Within r2SCAN, migration of the Sn interstitial in Mo₂C (dimolybdenum carbide) [Pbcn] (axes a < c < b) is found to have a Bader charge on Sn at the saddle point of 0.25 e, a Sn magnetic moment at the saddle point of 0 Bohr magnetons, a relaxation volume at the saddle point of 22.2 Å3, a closest Sn-Mo contact in the saddle-point configuration of 2.41 angstrom and a closest Sn-C contact in the saddle-point configuration of 2.77 angstrom.
Within r2SCAN on r2SCAN+rVV10 geometries, a Sn atom (in C8H25N4Sn; bonded to 4 N, and to N of the surface) of reacted Sn(NMe2)4 (turned into C8H25N4Sn (with H from the slab, on Hf and N)) on HfO₂(001) (monoclinic, aminated, 3.8 bridging NH₂ + 3.8 bridging OH per nm²) (coverage 0.95 per nm²) (remark: the surface is metastable, as it has a lower form; other products may be lower) is found to have a ground-state Bader charge of Sn of 2.23 e, a Bader charge on core-ionised Sn, counting the hole's positive charge of 2.43 e and a Bader electron gain ΔN of the adsorbate in response to core ionization (overestimates the transferred charge) of 0.26.